DFT results

With PET-OMat-S (machine-learned potential), we obtain for orthorhombic HfZr<sub>3</sub>N<sub>4</sub> (No. 44) an incompressibility of 236 GPa. Calculations on Si at the Ga position in tetragonal Ga<sub>2</sub>Al<sub>2</sub>PAs<sub>3</sub> (No. 115) (under +0.5% of biaxial strain in the (001) plane (on the ordered crystal's own axes), 1 in 8) with DFT (PBEsol) yield a lattice constant a of 3.994 Å, a lattice parameter c of 11.07 Å, a mean dopant-site bond length (CN = 4) of 2.389 Å and a relative change in volume per atom of -0.640 %. Calculations on the (001) surface of LiNiO2 (I41/amd) (8.3 Å film) with DFT (PBE) yield a mean distance to the closest neighbouring atom of 1.934 Å, a film thickness (nucleus to nucleus) of 6.803 Å and a minimum atomic pair distance r<sub>min</sub> of 1.889 Å. Calculations on a neutral Mg vacancy (6-fold site) in hexagonal Mg<sub>2</sub>Pd<sub>3</sub>O<sub>8</sub> (No. 186) (26-atom cell) with revPBE yield a total spin magnetic moment of the cell of 2.001 Bohr magnetons and a maximum local spin moment of 0.158 Bohr magnetons.